compound; space group; system; theory; result; lab value
HfSnGeSiO8; C2; -; GGA-PBEsol; energy of mixing ΔE_mix (reference states: Sn₂GeSiO₈ and Hf₂GeSiO₈, both in space group I4̄) -7.187 meV/atom; -
Cu; Fm-3m; -; r²SCAN; D(E) averaged from about 0.4 eV below to about 0.4 eV above EF 0.301 states/eV per atom; -
lanthanum aluminate; No. 140; germanium on the aluminum site (GeAl), site fraction 1/8; GGA-PBE; ΔE_sub 6.24 eV; -
Ta6CN2; P312; -; DFT-LDA; atomic volume 13.1 Å^3/atom; -
Ni₃Sn₂Sb₂ (0 0 1) surface; No. 12; 15.3 Å slab; vdW-DF-cx; WF 4.31 eV; -
zinc telluride (101̄0) surface; No. 186; 7.4 Å slab; GGA-PBEsol; ionization potential (IP) 5.18 eV; ZnTe (cubic): ionisation energy 5.76 eV (298 K, photoelectric threshold)
rocksalt magnesium selenide (1 1 0) surface; -; 5.8 Å slab; HSE; E_vac − E_CBM 4.14 eV; -
TiVSi4; Amm2; (010) surface, 3.5 Å film; BLYP; D(E) averaged from about 0.2 eV below to about 0.2 eV above EF 1.202 states/eV per atom; -